First-principles data

Calculations on a parallel bilayer of H-WTe2 on GaS in AbbA BcB stacking (sites lettered from the bottom, anions in capitals, strained to a common lattice) with LDA (remark: not checked against measurements) yield a valence band edge referenced to the upper vacuum level of -5.000 eV and a CBM energy referenced to the top-surface vacuum level of -3.977 eV.

With HSE06 on r²SCAN geometries, we obtain for an O atom (bonded to 2 In and 1 Ga; 3.92 Å from the defect) at an O vacancy holding one H (charge -1; as H on metal; the missing O was bonded to 1 In, 1 Ga and 2 Zn; nearest metals Ga at 1.8 Å, Zn at 1.8 Å, In at 2.4 Å, Zn at 2.4 Å and Ga at 2.6 Å) in a-In–Ga–Zn–O with cation ratio In:Ga:Zn = 3:2:1 (remark: such values missed their lab check; a learned potential made the glass; it may ionize in a larger cell; metals trap two of the electrons, and in HSE06 such forms are almost never as stable as charge +1) a ¹⁷O C_Q of 3.72 MHz.

With ωB97M-V//ωB97X-D3(BJ), we obtain for the gas-phase protolysis SiH(N(CH3)2)3 + HCl → SiHCl(N(CH3)2)2 + HN(CH3)2 an Eckart κ(T) for the highest transition state at T = 100 °C of 1, an Eckart κ(T) for the highest transition state at T = 200 °C of 1, an Eckart κ(T) for the highest transition state at T = 300 °C of 1 and an Eckart κ(T) for the highest transition state at T = 400 °C of 1.

Calculations on an isolated Ta adatom on Zn(0001) with r²SCAN+rVV10 yield a nearest-neighbour distance to Zn at the preferred adsorption site of 2.41 angstrom, a had at the global-minimum site (zero at the clean surface's outermost atom) of 1.61 angstrom, a net atomic charge from Bader analysis at the most stable site of 0.53 e and a size of the adatom's Hirshfeld spin moment at its lowest-energy binding site of 0.00 μ_B.

Calculations on the cleavage of the Si–N bond by aqueous HF2⁻ in the SiF3-NHBH2 cluster model of SiBN (associative attack at 1 molar etchant, with 3 more water molecules included explicitly) with ωB97M-V/SMD//B3LYP-D4 (remark: this method missed its lab check) yield a relative Gibbs energy of the pre-reactive complex (25 °C, separated reactants as zero) of 22.2 kJ mol⁻¹, a Gibbs free energy of the first intermediate (adduct) relative to the separated reactants at 25 °C of -21.0 kJ mol⁻¹, a G_rel of intermediate 2 (adduct, 25 °C, reference: reactants at infinite separation) of 28.6 kJ mol⁻¹ and a Gibbs energy ΔG of the post-reactive complex relative to the reactants at infinite separation (25 °C) of -99.0 kJ mol⁻¹.

Calculations on a single Au adatom on Pt(111) under 3% of biaxial compression with PBEsol (remark: not checked against measurements; the adatom is partly embedded, or the surface buckles under it; probably depends on the cell's size) yield a lowest hopping diffusion barrier of 0.153 eV.

Calculations on the complex formed by C incorporated on the O sublattice and an O monovacancy (C_{O}–V_{O}) in baddeleyite-type HfO2 (4-fold Hf-coordinated O site (mean distance 2.20 Å) and 3-fold Hf-coordinated O site (mean distance 2.08 Å), total magnetic moment 1 μB for q = +1 and 0 μB for q = 0) with r2SCAN (remark: one charge is never the lowest (negative U); such energies were too low in their lab check) yield a vertical emission energy for radiative electron capture at charge state +1 of 1.98 eV and an E_opt (vertical), electron photoionization to the conduction band from charge 0 of 3.90 eV.

Calculations on F substituting for Cu at the Σ5 (310)[001] symmetric tilt grain boundary in fcc Cu (one F atom per 0.20 nm² of boundary, pulled along its normal at 0 K with the lateral lattice held, 40-site bicrystal 3.6 Å across at its narrowest with boundaries 12 Å apart, strain counted from the clean bicrystal's length) with r2SCAN yield a distance between the Cu-F neighbours that the load stretches most (at the highest stress) of 3.16 Å, a largest inscribed-sphere radius at maximum stress, to the nearest nucleus of 2.1 angstrom and a maximum lateral displacement between neighbouring atoms at peak stress of 0.8 angstrom.

With TASK, we obtain for an O vacancy near the interface of amorphous La2O3 on amorphous HfO2 (5.7 Å into the amorphous La2O3 from interface 1, at a site bonded to 4 La) (remark: one site in one model; the glass itself may hold the carrier; includes a wider rearrangement of the stack; not converged with the cell's size; the same calculation in HSE06 missed its lab check) a Fermi level above the amorphous La2O3 VBM at which charge states -1 and -2 have equal formation energy of 4.34 eV.

Calculations on molybdenum cluster (n = 6) on a bare monoclinic-phase WO3(001) substrate (most favorable adsorption geometry found, cluster unreacted with the surface) with PBEsol (remark: the same calculation in r2SCAN+rVV10 missed its lab check; an atom lies within the surface; includes a change of depth between the clusters; rests on an intact structure that is metastable against reacting with the surface) yield an energy cost of dividing into two surface-bound clusters with 3 and 3 atoms of -0.41 eV.

Calculations on Sb interstitial migration in Ta4N5 in I4/m with PBEsol on r²SCAN geometries (remark: not checked against measurements; a lower, disordered structure isn't counted) yield an E_int − E_min, with E_int for the true interstitial and E_min for the lowest-energy form, on a host site of 0.80 eV.

Calculations on an O atom (bonded to 2 In and 2 Zn; 3.54 Å from the defect) (the higher in coupling of 2 such) at an O vacancy holding two H (charge +2; as one H on metal and a hydroxyl; the missing O was bonded to 4 In; nearest metals In at 2.1 Å, In at 2.3 Å, In at 2.3 Å, In at 2.7 Å and Zn at 3.7 Å) in non-crystalline In-Zn oxide of metal composition In:Zn = 2:1 with r2SCAN (remark: such values missed their lab check; a learned potential made the glass) yield a ¹⁷O C_Q of 1.78 MHz and an asymmetry ηQ of the quadrupole coupling tensor of 0.24.

Calculations on a Si atom (bonded to 3 O and C) of intact adsorbed (3-aminopropyl)triethoxysilane on pristine Mo(110) (surface coverage 0.65 nm⁻²) with r²SCAN on r²SCAN+rVV10 geometries yield a Q_Bader of Si (ground state) of 2.96 e, a net Bader charge of the core-ionized silicon atom, core-hole charge included of 2.52 e and a number of electrons gained by the adsorbate on core-hole formation from Bader analysis, which overestimates the charge transfer of 0.79.

Calculations on the complex formed by F incorporated on the N sublattice and Sc incorporated on the Ga sublattice (F_{N}–Sc_{Ga}) in wurtzite GaN in P63mc (total spin moment of 0 μB in the +2 charge state and 1 μB in the +1 charge state) with DD-r²SCAN (remark: one charge is never the lowest (negative U); one vibration describes it poorly; from an extrapolated curve; such values missed their lab check) yield a S (q = +1, from the q = +2 geometry) of 44.

Calculations on the reaction SiClF3* → SiClF2* + F* on Si-terminated ZrSi2(021) (axes c < a < b) with harmonic transition-state theory on r²SCAN+rVV10//rev-vdW-DF2 (remark: the same calculation in rev-vdW-DF2 missed its lab check on barriers; the saddle is mainly another motion than the bond's breaking) yield a log₁₀ of the forward rate constant kf (s⁻¹) at 200 °C of 8.0, a log₁₀ of the forward rate constant kf (s⁻¹) at 300 °C of 8.7, a log₁₀ of the forward rate constant kf (s⁻¹) at 400 °C of 9.2, a log10 of the reverse rate constant in s⁻¹ at 300 °C, per site at unit coverages of 0.9 and a common logarithm of the reaction probability per molecule striking the surface from the gas at 300 °C of -4.8.

Calculations on the aqueous [Mn(C2H3O2)2(H2O)3] complex (distorted octahedral, sextet, ligand bound by 3 carboxyl O; ligand, in any protonation state: acetate) with B3LYP-D4/C-PCM with no outer waters yield a shortest Mn–O(carboxyl) bond length of 2.109 angstrom, a longest bonded Mn–O(carboxy) distance of 2.266 angstrom, a shortest manganese–water bond length of 2.221 angstrom and a longest Mn–OH2 bond length of 2.245 angstrom.